When the (01-12) surface of scandium indium selenide (ScInSe₂) (R3m) (outermost layer Se, subsurface Sc, Se and In and, on the other side, outermost layer In, subsurface Se) is calculated with r²SCAN+rVV10, the mean surface energy γ is 0.59 J m-2 and the tensile surface stress averaged over both faces and all in-plane directions is 0.1 N/m. We ran r²SCAN+U on the (110) surface of olivine FePO4 (Pnma) (ending in half a plane of O over Fe, half a plane of O and P) and found that its shift of the outer O atoms toward the vacuum, relative to the slab midplane is -0.16 Å. We ran r²SCAN+U on barium strontium iron oxide (BaSr₂FeO₅) (Immm) and found that its magnetization M is 0.44 μB/atom. We ran r²SCAN+U on the (011) surface of strontium magnesium cobalt fluoride (SrMgCo₂F₈) (P2/m) (outermost layer half a plane of MgF₂, subsurface F) and found that its shift of the outer Mg atoms toward the vacuum, relative to the slab midplane is -0.87 Å. When F on O's site in Sr2SmSbO6 (P21/c) (site 4e at 0.18 0.03 0.27) is calculated with r²SCAN with HSE06 band edges, the emission FWHM at 300 K for hole capture in charge state -1 is 0.75 eV. When Pt migration by the interstitial mechanism in GaSb (zinc-blende, charge 0) is calculated with RPA+ on r²SCAN's orbitals, the migration energy barrier for 3D percolation is 0.52 eV. When the Si vacancy in hafnon (hafnium silicate) is calculated with HSE06 (remark: v_Si(+2) can rearrange into a lower defect; the host may rearrange around v_Si(+2); v_Si can rearrange into a lower defect), the total magnetic moment in charge state +2 is 4 μ_B. When a random alloy of ZnTe0.244S0.756 (F-43m) is calculated with r²SCAN+rVV10, the average volume per atom is 21.2 Å³ per atom. We ran r²SCAN with HSE06 band edges on Sn incorporated on the Ga sublattice in AgGaSiS₄ (I-4) and found that its ZPL energy for hole capture by the 0 charge state is 2.07 eV, its reorganisation energy λ for hole capture by a centre of charge 0 is 0.59 eV, its average vibrational quantum for hole capture by a center of charge 0 is 36 meV, its lower bound to the Huang-Rhys S factor for hole capture at a centre in charge state 0 is 16.7, its classical barrier for nonradiative hole capture in charge state 0 is 0.92 eV and its photoluminescence peak energy for radiative recombination of a valence-band hole with the defect in charge state 0 is 1.48 eV. We ran HSE06 on Y on Si's site in alpha-Si3N4 (P31c) (site 6c at 0.08 0.51 0) and found that its 0–0 transition energy for electron capture starting from charge state 0 is 4.66 eV, its E_rel (e⁻ capture at q = 0) is 1.75 eV, its emission peak energy for radiative electron capture in charge state 0 is 2.91 eV and its emission bandwidth at 300 K for electron capture by a center of charge 0 is 0.87 eV. When a native Ca interstitial in calcium copper arsenide (CaCuAs) (P6₃/mmc) (in the growth that favours it most) is calculated with r²SCAN with HSE06 band edges (remark: further charges may be stable), the energy of formation for net charge +2 with the electron chemical potential at the VBM is 4.58 eV, the energy of formation for net charge +1 with the electron chemical potential at the VBM is 4.81 eV and the energy of formation for net charge 0 with the electron chemical potential at the VBM is 5.27 eV. When the (20-1) surface of NiCr2Se4 (C2/m) (ending in Se over Cr) is calculated with r²SCAN, the local magnetic moment of the topmost Cr atoms is 2.77 μ_B and the local magnetic moment of the topmost Ni atoms is 1.28 μ_B.